1. monoclinic Y2Sc2InN5 (space group C2/m): DFT-PBE lattice constant a 10.94 angstrom, cell parameter along the b axis 3.339 angstrom, c-axis length 8.193 angstrom, density ρ 5.724 g/cm³, average distance from each atom to its closest neighbor 2.304 angstrom, lattice parameter β (conventional cell) 118.7 deg
2. monoclinic Sn3Ge2Si11 (space group Cm), neutral Sn antisite on the Ge site (Sn_Ge) (next to 1 Si and 3 Sn), calculated in a cell of 48 atoms: DFT-PBE mean outward displacement of first-shell atoms from the defect site 0.146 angstrom, maximum displacement of a host atom from its unrelaxed position 0.159 angstrom
3. AlBN2, sheet: PBE+D3 Γ-point frequency of the computational cell's topmost phonon branch 1289 cm^-1
4. HfOs2 Laves phase, substitutional Ta impurity at the Hf site (Ta_Hf), 1/12 substitution: DFT-PBE lattice constant a 5.202 angstrom, c-axis length 8.559 angstrom, mean distance between the dopant and its 16 nearest neighbours 3.070 angstrom, ΔV/V (per-atom volumes) -0.390 %
5. tetragonal SrCu2Sb2 (space group P4/nmm), (1 0 0) slab, 6.8-Å-thick slab: DFT-PBEsol (remark: doubtful) density of electronic states g(E) within roughly 0.2 eV on either side of the Fermi level 0.402 states/eV per atom
6. BiSbS2I2 (space group Pmn21), sheet, 1 layer: PBE+D3(BJ) electron affinity (EA) 3.92 eV
7. rhombohedral InGaMgO4 (space group R3m), (11-20) slab, 5.1-Å-thick slab: DFT-PBE electron affinity (EA) 4.31 eV
8. SnGeTe3Se, sheet: DFT-PBE (remark: doubtful) work function 5.26 eV
9. Bi4Se4IBr3 (space group Pm): PET-OMAD-S (machine-learned potential) bulk elastic modulus 14 GPa
10. In5Al3As2Sb6 (space group Pm): DFT-PBEsol V/N 30.7 A^3/atom
11. WIr3O8 (space group P2/m): DFT-PBE density of electronic states g(E) within roughly 0.4 eV on either side of the Fermi level 0.508 states/eV per atom
12. wurtzite ZnO (space group P63mc), (10-10) surface, 14.2 Å film: DFT-PBE average distance from each atom to its closest neighbor 1.954 angstrom, extent of the slab's atomic coordinates along the surface normal 12.30 angstrom, shortest interatomic distance 1.865 angstrom
13. zinc-blende SiGe (space group F-43m), (1 1 0) slab, d_slab = 5.9 Å, hydrogen termination: r2SCAN+rVV10 E_vac − E_VBM 4.86 eV
14. tetragonal In2AlAs3 (space group I-4m2), (1 0 0) slab, 8.4-Å-thick slab: DFT-PBEsol average distance from each atom to its closest neighbor 2.538 angstrom, extent of the slab's atomic coordinates along the surface normal 6.916 angstrom, shortest interatomic distance 2.435 angstrom
15. tetragonal Y2BiSb3O8Br2 (space group I4mm): DFT-r2SCAN hole effective mass mh* harmonically averaged over directions 0.963 m0, mixing energy relative to YBi2O4Br and YSb2O4Br in the P4/mmm structure -10.20 meV/atom
16. orthorhombic In3Al3P2As4 (space group C222): MACE-MPA-0 (machine-learned potential) bulk elastic modulus 69 GPa
17. trigonal TaSiC2 (space group P3m1), neutral C vacancy (V_C) (site 2 of 6), 36-atom supercell, elemental reference states: DFT-PBE (remark: doubtful: it includes the strain energy of another functional's geometry) defect formation enthalpy ΔHf 0.46 eV
18. monoclinic In2GaAlN4 (space group Pm), neutral interstitial Al (Al_i), calculated in a cell of 32 atoms: DFT-PBEsol calculated largest energy gap near the Fermi level 0.751 eV, calculated E_gap (HOMO-LUMO) 0.000 eV
19. alpha-trimagnesium dibismuthide (space group P-3m1), (11-20) slab, 4.7-Å-thick slab: DFT-PBEsol E_surf 0.44 J m-2
20. tetragonal HfZrO4 (hafnium zirconate) (space group I41/a), (1 1 0) slab, 7.1-Å-thick slab: DFT (LDA) calculated band gap 3.44 eV
21. rock-salt caesium chloride (space group Fm-3m), (0 0 1) slab, 13.8-Å-thick slab: WC (remark: doubtful: it includes the strain energy of another functional's geometry) E_surf 0.09 J m-2
22. HfZr3 (space group P63/mmc), (0001) surface, 10.2 Å film: DFT-PBE density of electronic states g(E) within roughly 0.2 eV on either side of the Fermi level 1.435 states/eV per atom
23. orthorhombic PtNiSi2 (space group Pmn21): DFT-PBEsol density of electronic states g(E) within roughly 0.4 eV on either side of the Fermi level 0.272 states/eV per atom
24. wurtzite cuprous chloride (space group P63mc), (11-20) slab, 5.7-Å-thick slab: PW91 E_surf 0.02 J m-2